Computed values

orthorhombic nickel monosilicide (NiSi) (Pnma), free-standing 2.04 nm diameter [010] nanowire, 92 atoms/cell, cell formula Ni46Si46, 300 K, I ∥ wire axis by PBEsol on rescaled r2SCAN geometries (remark: not checked against measurements) => ballistic conductance at -0.2 eV relative to the Fermi level 19.5 G₀, ballistic conductance at -0.1 eV relative to the Fermi level 19.2 G₀, ballistic conductance at +0.1 eV relative to the Fermi level 18.0 G₀, ballistic conductance at +0.2 eV relative to the Fermi level 18.1 G₀
initially bare 4H-SiC(11-20) after adsorption of 7.5 HCl per nm², simulation cell with a 1.07 nm² cross-section parallel to the surface by r2SCAN+rVV10 (remark: this method missed its lab check on level shifts) => VBM of the upper half of the slab vs. vacuum -6.80 eV, lowest empty level of the top half of the slab, measured from vacuum -3.43 eV
a-In-Zn-O (cation ratio In:Zn = 2:1), In atom (bonded to 4 O at 2.05 to 2.17 Å), pristine, quenched model 4 by r2SCAN with semicore states (remark: such values missed their lab check, which had only other elements; a learned potential made the glass) => C_Q(¹¹⁵In) -313 MHz
tetragonal ordered Ga0.5Al0.5Sb (P-4m2), Hf_Ga, chemically ordered alloy by r2SCAN+rVV10 => net atomic charge of Hf from Bader analysis, defect charge state +1 1.61 e, net atomic charge of Hf from Bader analysis, defect charge state 0 1.46 e
Ta2AlC (P63/mmc), La on Ta's site by RPBE on r2SCAN geometries (remark: not checked against measurements) => La impurity formation energy, referenced to bulk La and bulk Ta 3.00 eV
HF-mediated Ge–Si bond scission in the SiGe model cluster GeH2(SiH3)-SiH3 in water, 6 more waters included explicitly, 1 mol dm⁻³ etchant, proceeds directly with no adduct by r2SCAN-D4/SMD//B3LYP-D4 (remark: this method missed its lab check; the change with temperature is unreliable; ωB97M-V's barriers for Ge and SiGe are far above those from measured etch rates) => decadic logarithm of the Eyring–Polanyi rate per bond in s⁻¹ at 80 °C with etchant at 1 mol dm⁻³ -12.9
one Cl atom on a free-standing graphene sheet with a double-vacancy defect by transition-state theory on rev-vdW-DF2 on r2SCAN+rVV10 geometries (remark: not checked against measurements; bonds of the sheet break open; rough, by a factor of ten or more; no tunnelling) => log₁₀ of the rate in s⁻¹ of crossing the membrane's permeation barrier from the landing site (T = 25 °C) -19.9, log₁₀ of the rate in s⁻¹ of crossing the membrane's permeation barrier from the landing site (T = 400 °C) -2.1
bixbyite In2O3 (Ia-3), Se on O's site, net spin 0 μB at charge +2 and 1 μB at charge +1 by HISS (remark: one charge is never the lowest (negative U); the host also self-traps holes; such barriers missed their lab check, and real ones can be far lower) => classical barrier for hole capture at charge state +1 (configuration-coordinate diagram) 0.04 eV
SiH4 adsorbed on Si-terminated tetragonal MoSi2(112) precovered with 1.8 C6H6 per nm², 1.65 nm² of surface per periodic cell by r2SCAN+rVV10//rev-vdW-DF2 (remark: the same calculation in rev-vdW-DF2 missed its lab check on clean surfaces; the clean surface's cell may differ in width) => ΔΔE_ads vs. clean surface (positive = weaker binding) -0.06 eV
a-In-Ga-O (cation ratio In:Ga = 1:2), Ga atom (bonded to 4 O; to 5 O without the defect; 3.21 Å from the defect) at interstitial H (charge -1; as H on metal; nearest metals Ga at 1.7 Å, In at 1.9 Å, Ga at 3.1 Å, Ga at 3.2 Å and In at 3.2 Å) by r²SCAN (remark: not checked against measurements; a learned potential made the glass; usually not the lowest form at this charge; includes a lasting rearrangement of the glass; without the cell's charged background, about 0.2 eV higher per unit of positive charge; with the core hole its sign may differ) => initial-state Ga 1s core-level shift (CLS) from the mean Ga binding energy in the defect-free film 0.07 eV, initial-state contribution to the Ga 1s binding energy shift, referenced to the same atom with no defect present -0.05 eV
ZB gallium monoarsenide, Ir_i, lowest-energy configuration for each charge state by DD-r2SCAN (remark: the spin is unsure) => defect relaxation volume in charge state +1 at EF = E_VBM 19.8 Å³, defect relaxation volume in charge state +1 at EF = E_CBM 37.9 Å³, biaxial strain coefficient of the defect formation energy ((001) plane, tensile positive), lowest value over all orientations, charge state +1, Fermi energy at the valence-band edge -134 meV/%, biaxial strain coefficient of the defect formation energy ((001) plane, tensile positive), highest value over all orientations, charge state +1, Fermi energy at the valence-band edge -50 meV/%, strain derivative of the defect formation energy for uniaxial stress along [110] (tensile strain positive), charge state +1, EF at the VBM, minimum over defect orientations -94 meV/%, strain coefficient of the formation energy (tension positive) for uniaxial loading along [110] with free lateral relaxation, most positive over orientations, charge +1, Fermi level at EV 4 meV/%
a-In-Zn-O (cation ratio In:Zn = 5:1), In atom (bonded to 6 O at 2.15 to 2.35 Å), pristine, quenched model 3 by r2SCAN with semicore states (remark: such values missed their lab check, which had only other elements; a learned potential made the glass) => C_Q(¹¹⁵In) 116 MHz